## low-density a-InGaZnO4 model with ρ = 4.75 g·cm⁻³, In atom (bonded to 5 O; to 6 O without the defect; 2.62 Å from the defect) at an O vacancy holding two H (charge +2; as one H on metal and a hydroxyl; the missing O was bonded to 2 In, 1 Ga and 1 Zn; nearest metals Zn at 2.0 Å, Ga at 2.1 Å, In at 2.6 Å, In at 2.7 Å and Ga at 3.3 Å)
r²SCAN results
remark: not checked against measurements; a learned potential made the glass; without the cell's charged background, about 0.2 eV higher per unit of positive charge; with the core hole its sign may differ
In 1s binding energy shift in the initial-state approximation, relative to the In mean in the pristine film: 0.27 eV
initial-state In 1s core-level binding energy shift relative to the same atom in the defect-free structure: 0.47 eV